Simulation summary

crystal; system; theory; remark; result
surface reaction Rh(CH2CHCH2)2_ads → Rh(CH2CHCH2)(CH2CHCH)_ads + H_ads on single-crystal Rh(100); -; harmonic transition-state theory on RPBE//rev-vdW-DF2; -; "log10 of the forward rate constant in s⁻¹ (200 °C) 9.3; log10 of the forward rate constant in s⁻¹ (300 °C) 10.0; log10 of the forward rate constant in s⁻¹ (400 °C) 10.5; log10 of the backward rate constant in s⁻¹ (300 °C, per site at unit coverages) 7.9"
reaction Ru(CH2CHCH2)2(cod)* → Ru(CH2CHCH2)(CH2CHCH)(cod)* + H* on Ru(0001) precovered with 1.9 CH2CHCH2 per nm²; 1.59 nm² cell, cod: 1,5-cyclooctadiene; harmonic transition-state theory on rev-vdW-DF2; "this method missed its lab check on clean surfaces' barriers; may be too fast, as any rise to the separated fragments isn't counted"; "log10 of the forward rate constant in s⁻¹ (200 °C) 12.1; log10 of the forward rate constant in s⁻¹ (300 °C) 12.3; log10 of the forward rate constant in s⁻¹ (400 °C) 12.4"